Computed values

Crystal	System	Theory	Remark	Energy of mixing from Hf2V2S3Se5 and Zr2V2S3Se5 as such sheets [meV/atom]
HfS<sub>3</sub>Se<sub>5</sub>V<sub>2</sub>Zr	sheet	r²SCAN	doubtful: it includes the strain energy of another functional's geometry	0.759